Computed values

We ran rev-vdW-DF2 on AlCl adsorbed on Al/Ni-terminated NiAl(110) (slab cell with a surface area of 0.94 nm²) (remark: not checked against measurements; lies above a mixture of thinner and denser layers in rev-vdW-DF2) and found that its ΔE_ads per adsorbate (mean, 3.2 nm^-2, negative = exothermic) is -2.37 eV, its ΔE_ads per adsorbate (mean, 4.3 nm^-2, negative = exothermic) is -2.39 eV and its ΔE_ads per adsorbate (mean, 5.3 nm^-2, negative = exothermic) is -2.41 eV.